Computed values

Calculations on H<sub>2</sub>S adsorbed at the bare (001) face of β-Mo<sub>2</sub>N (molecularly adsorbed at 0.69 per nm²) with RPBE (remark: the surface is metastable, as it has a lower form; at best metastable, as a reacted form is lower in r2SCAN+rVV10; a bond of the surface opens) yield a shortest interfacial S-Mo bond, adsorbate S to substrate Mo of 2.53 Å.